Computed values

Compound & Symmetry & Case & Theory & Result & measured \\
\hline
orthorhombic LaRh$_{2}$Al$_{5}$ & Immm, No. 71 & - & DFT (r2SCAN) & resistivity × MFP, worst axis 23.0 ×10⁻¹⁶ Ω m² & - \\
monoclinic Tl$_{2}$Zr$_{2}$SnSe$_{6}$ & C2/m, No. 12 & - & r2SCAN+rVV10 & ⟨q$_{Bader}$⟩(Tl) 0.60 e; ⟨q$_{Bader}$⟩(Zr) 2.03 e; ⟨q$_{Bader}$⟩(Sn) 0.99 e; ⟨q$_{Bader}$⟩(Se) -1.04 e & - \\
tetragonal Pd$_{3}$Cu$_{4}$Au & P4/mmm, No. 123 & - & DFT (r2SCAN) & σ$_{abs}$/V for a small spherical nanoparticle in water at λ = 400–700 nm 20 μm²/μm³; σ$_{abs}$/V for a small spherical nanoparticle in water at λ = 700–1350 nm 4.4 μm²/μm³ & - \\
orthorhombic LiSmEu$_{2}$O$_{4}$ & Pnma, No. 62 & - & DFT (r2SCAN) & mean Bader atomic volume of lithium 2.8 Å3; mean Bader atomic volume of samarium 15.5 Å3; mean Bader atomic volume of europium 18.3 Å3; mean Bader atomic volume of oxygen 14.8 Å3 & - \\
tetragonal YTaFe$_{2}$ & P4/mmm, No. 123 & - & DFT (r2SCAN) & V$_{zz}$ at the Fe nucleus 1.92 ×10²¹ V/m²; quadrupole asymmetry parameter for iron 0.00 & - \\
tetragonal U$_{2}$Mn$_{3}$Si$_{5}$ & P4/mnc, No. 128 & - & DFT (r2SCAN) & maximum spin moment within an atomic sphere 2.18 μ_B; mean spin splitting ⟨ΔE$_{s}$⟩ of the filled bands (topmost 1 eV) 0.015 eV; avg. spin splitting (CBM to CBM + 1 eV) 0.023 eV; largest transport spin polarization 39 %; energy by which the best altermagnetic configuration is favored over the best non-altermagnetic one 0.5 meV per magnetic atom & - \\
Sc10Sb3As3 & P-62m & - & DFT (r2SCAN) & resistivity × MFP, worst axis 38.3 ×10⁻¹⁶ Ω m²; spin polarization of the current 33 % & - \\
As4S5 & P21/m & - & r2SCAN+rVV10 & theoretical band gap 1.95 eV & - \\
Ca3AuGa2 & Cmmm & - & DFT (r2SCAN) & formation enthalpy -0.59 eV atom⁻¹ & - \\
triclinic FeGeF$_{6}$ & P$\bar{1}$, No. 2 & - & r2SCAN+U & elastic constant C$_{44}$ 48.0 GPa; elastic constant C$_{55}$ 25.9 GPa; elastic constant C$_{66}$ 14.1 GPa; elastic constant C$_{14}$ -24.1 GPa; elastic constant C$_{15}$ 8.9 GPa; elastic constant C$_{16}$ 3.0 GPa & - \\
La2PdAu3Al4 & P-4m2 & - & DFT (r2SCAN) & ε$_{2}$ at 3 eV excluding the intraband (Drude) term 6.4; ε$_{2}$ at 5 eV excluding the intraband (Drude) term 8.2 & - \\
monoclinic Y$_{3}$Au$_{2}$Si$_{4}$ & C2/m, No. 12 & - & DFT (r2SCAN) & Y 4d PDOS per atom integrated over occupied states 2.1; mean energy of the filled yttrium 4d states measured from the Fermi level -2.63 eV; Au 5d PDOS per atom integrated over occupied states 9.5; mean energy of the filled gold 5d states measured from the Fermi level -5.92 eV; Si 3p PDOS per atom integrated over occupied states 3.1; mean energy of the filled silicon 3p states measured from the Fermi level -3.55 eV & - \\
rhombohedral K$_{2}$Ca(SO$_{4}$)$_{2}$ & R$\bar{3}$m, No. 166 & - & DFT (r2SCAN) & volume 13.2 Å^3/atom & - \\
triclinic diantimony trisulfide (Sb$_{2}$S$_{3}$) & P$\bar{1}$, No. 2 & - & hybrid DFT (HSE06) & theoretical band gap 2.44 eV & Sb2S3 (Pnma): band gap = 1.78 eV (298 K, direct) \\
orthorhombic TlCuZrSe$_{2}$S & Cmcm, No. 63 & - & DFT (r2SCAN) & volume 23.0 Å^3/atom & - \\
tetragonal Sc$_{6}$MgSn & P4/mmm, No. 123 & 119Sn Mössbauer spectroscopy & DFT (r2SCAN) & Sn isomer shift δ (vs. CaSnO$_{3}$ or SnO$_{2}$) 1.59 mm/s; nuclear quadrupole splitting of Sn -0.07 mm/s; V$_{zz}$ at the Sn nucleus 0.80 ×10²¹ V/m²; quadrupole asymmetry parameter for tin 0.00 & - \\